{"compound": "FeTeS", "space_group": "Pmn21, #31", "method": "GGA-PBEsol", "lowest zone-centre optic mode frequency (negative when imaginary) [1/cm]": 126.8}